Simulation summary

Q: What does PBE give for HfSi2N4 [#9] (-1.2% [100] uniaxial strain)?
A: The unit cell dimension a is 6.195 Å, the lattice constant b is 9.714 Å, the c is 5.728 Å, the calculated density is 6.360 g/cm3, the mean distance to the closest neighbouring atom is 1.766 Å and the shortest center-to-vertex distance in the Si coordination polyhedron is 1.672 Å.

Task: estimate the PBEsol result for AgMnO2 (silver manganese oxide) [#63] (+3% (001) biaxial strain).
Answer: unit cell dimension a 2.975 Å, lattice constant b 5.630 Å, c 12.16 Å, calculated density 6.354 g/cm3, mean distance to the closest neighbouring atom 1.979 Å and shortest center-to-vertex distance in the Ag coordination polyhedron 2.064 Å

Q: What does r2SCAN give for PbZnSnSe4 [I-4] (+2% uniaxial strain along [001])?
A: The unit cell dimension a is 5.654 Å, the c is 13.93 Å, the calculated density is 5.275 g/cm3, the mean distance to the closest neighbouring atom is 2.565 Å, the shortest center-to-vertex distance in the Zn coordination polyhedron is 2.487 Å and the maximum distance from Zn to its first-shell neighbors is 2.487 Å.

Q: What does r2SCAN+rVV10 give for GeO [P4/nmm] (at 1.5 GPa)?
A: The unit cell dimension a is 3.540 Å, the c is 4.212 Å, the calculated density is 5.576 g/cm3, the mean distance to the closest neighbouring atom is 2.047 Å, the shortest center-to-vertex distance in the Ge coordination polyhedron is 2.047 Å and the maximum distance from Ge to its first-shell neighbors is 2.047 Å.

Q: What does PBEsol give for Li5BiO (lithium bismuth oxide) [#216]?
A: The unit cell dimension a is 7.814 Å, the calculated density is 3.615 g/cm3, the mean distance to the closest neighbouring atom is 2.134 Å, the shortest center-to-vertex distance in the Li coordination polyhedron is 1.692 Å and the maximum distance from Li to its first-shell neighbors is 3.384 Å.

Experiment gives NiFe (tetrataenite, P4/mmm) a density of 8.275 g/cm³ (calculated from cell).
Task: estimate the PBE result for the Ni-Fe compound NiFe [#221].
Answer: unit cell dimension a 2.858 Å, calculated density 8.149 g/cm3, mean distance to the closest neighbouring atom 2.475 Å, shortest center-to-vertex distance in the Ni coordination polyhedron 2.475 Å and maximum distance from Ni to its first-shell neighbors 2.475 Å

Task: estimate the PBE result for HfTi2VO8 (hafnium titanium vanadium oxide) [#47] (+1% [001] uniaxial strain).
Answer: unit cell dimension a 3.024 Å, lattice constant b 6.599 Å, c 6.701 Å, calculated density 5.627 g/cm3, mean distance to the closest neighbouring atom 1.970 Å and shortest center-to-vertex distance in the O coordination polyhedron 1.927 Å

Q: What does rev-vdW-DF2 give for ordered W0.25Mo0.75Te2 [#44] (-1.2% (001) biaxial strain)?
A: The unit cell dimension a is 3.493 Å, the lattice constant b is 27.80 Å, the c is 6.148 Å, the calculated density is 8.304 g/cm3, the mean distance to the closest neighbouring atom is 2.725 Å and the shortest center-to-vertex distance in the W coordination polyhedron is 2.729 Å.